Calculated properties

Task: estimate the r2SCAN-D4/SMD//B3LYP-D4 with 12 explicit outer waters result for H⁺ release from aqueous [Pb(H₃SiO₄)(H₂O)₃]⁺ to form dissolved [Pb(H₃SiO₄)(OH)(H₂O)₂] (ligand, in any protonation state: silicate) (remark: the same calculation in ωB97M-V/SMD missed its lab check; the method's mean absolute error on like measurements is 2.6 log units).
Answer: acidity constant pK_a at 25 °C 5.0

Q: What does r2SCAN-D4/SMD//B3LYP-D4 with 12 explicit outer waters give for the acid–base equilibrium [Pt(NH₂OH)(H₂O)₃]²⁺ ⇌ H⁺ + [Pt(NH₂OH)(OH)(H₂O)₂]⁺ in aqueous medium (ligand, in any protonation state: hydroxylamine) (remark: the same calculation in ωB97M-V/SMD missed its lab check; the method's mean absolute error on like measurements is 2.6 log units)?
A: The acidity constant pK_a at 25 °C is -0.8.

Q: What does ωB97M-V/C-PCM//B3LYP-D4 with no outer waters and a literature proton hydration energy give for the aqueous equilibrium [Ce(C5H7O2)(H2O)6]³⁺ + H2O ⇌ [Ce(C5H7O2)(OH)(H2O)6]²⁺ + H⁺ (ligand, in any protonation state: acetylacetonate) (remark: the same calculation in ωB97M-V/SMD missed its lab check)?
A: The acidity constant pK_a at 25 °C is -15.4.

Task: estimate the ωB97M-V/SMD//B3LYP-D4 with 12 explicit outer waters result for the aqueous equilibrium [Zn(CH2N5)2(H2O)4] ⇌ [Zn(CH2N5)2(OH)(H2O)]⁻ + 2 H2O + H⁺ (ligand, in any protonation state: 5-aminotetrazolate) (remark: this method missed its lab check; the method's mean absolute error on like measurements is 1.6 log units).
Answer: acidity constant pK_a at 25 °C 8.9 and Δ_rG⦵(25 °C) 50.9 kJ mol⁻¹

Task: estimate the ωB97M-V/SMD//B3LYP-D4 with no outer waters and a literature proton hydration energy result for the aqueous equilibrium [Sc(C6H5O7)(H2O)4] ⇌ [Sc(C6H5O7)(OH)(H2O)3]⁻ + H⁺ (ligand, in any protonation state: citrate) (remark: this method missed its lab check; the method's mean absolute error on like measurements is 4.1 log units).
Answer: acidity constant pK_a at 25 °C 7.1 and Δ_rG⦵(25 °C) 40.6 kJ mol⁻¹

Task: estimate the LC-ωPBE-D3(BJ)/SMD//B3LYP-D4 with no outer waters and a literature proton hydration energy result for [Co(C₂HO₄)(H₂O)₅]²⁺ = [Co(C₂O₄)(H₂O)₄]⁺ + H₂O + H⁺ (aqueous) (ligand, in any protonation state: oxalate) (remark: the same calculation in ωB97M-V/SMD missed its lab check; the method's mean absolute error on like measurements is 4.1 log units).
Answer: acidity constant pK_a at 25 °C -11.6

Q: What does PBE0-D3(BJ)/SMD//B3LYP-D4 with no outer waters and a literature proton hydration energy give for the dissociation of aqueous [Mn(C₆H₄O₂)(H₂O)₄] into [Mn(C₆H₄O₂)(OH)(H₂O)₂]⁻, H⁺ and H₂O (ligand, in any protonation state: catecholate) (remark: the same calculation in ωB97M-V/SMD missed its lab check; the method's mean absolute error on like measurements is 4.1 log units)?
A: The acidity constant pK_a at 25 °C is 13.5.

Task: estimate the r2SCAN-D4/SMD//B3LYP-D4 with 12 explicit outer waters result for H⁺ release from aqueous [Au(C₂O₄)(H₂O)₂]⁺ to form dissolved [Au(C₂O₄)(OH)(H₂O)] (ligand, in any protonation state: oxalate) (remark: the same calculation in ωB97M-V/SMD missed its lab check; the method's mean absolute error on like measurements is 2.6 log units).
Answer: acidity constant pK_a at 25 °C -2.5

Q: What does PBE0-D3(BJ)/SMD//B3LYP-D4 with 12 explicit outer waters give for the aqueous equilibrium [Ce(C₁₀H₁₂N₂O₈)(H₂O)₂]⁻ ⇌ [Ce(C₁₀H₁₂N₂O₈)(OH)]²⁻ + H₂O + H⁺ (ligand, in any protonation state: ethylenediaminetetraacetate) (remark: the same calculation in ωB97M-V/SMD missed its lab check; the method's mean absolute error on like measurements is 2.2 log units)?
A: The acidity constant pK_a at 25 °C is 9.4.

Task: estimate the PBE0-D3(BJ)/SMD//B3LYP-D4 with 12 explicit outer waters result for the acid–base equilibrium [Pb(C₆H₅N₃)(H₂O)₄]²⁺ ⇌ H⁺ + [Pb(C₆H₄N₃)(H₂O)₄]⁺ in aqueous medium (ligand, in any protonation state: benzotriazole) (remark: the same calculation in ωB97M-V/SMD missed its lab check; the method's mean absolute error on like measurements is 2.2 log units; a structure keeps a stray imaginary mode).
Answer: acidity constant pK_a at 25 °C 4.0

Q: What does ωB97M-V/SMD//B3LYP-D4 with 12 explicit outer waters give for Ca(C₄H₅O₆)(H₂O)₇+ = Ca(C₄H₄O₆)(H₂O)₅ + 2 H₂O + H+ (aqueous) (ligand, in any protonation state: L-tartrate) (remark: this method missed its lab check; the method's mean absolute error on like measurements is 1.6 log units)?
A: The acidity constant pK_a at 25 °C is -0.7 and the Δ_rG⦵(25 °C) is -4.1 kJ mol⁻¹.

Task: estimate the PBE0-D3(BJ)/SMD//B3LYP-D4 with no outer waters and a literature proton hydration energy result for the formation of the [WO₂(C₂H₃O₂)₂(OH)(H₂O)]⁻ anion by H⁺ release from aqueous [WO₂(C₂H₄O₂)₂(OH)₂] (ligand, in any protonation state: acetate) (remark: the same calculation in ωB97M-V/SMD missed its lab check; the method's mean absolute error on like measurements is 4.1 log units).
Answer: acidity constant pK_a at 25 °C 2.3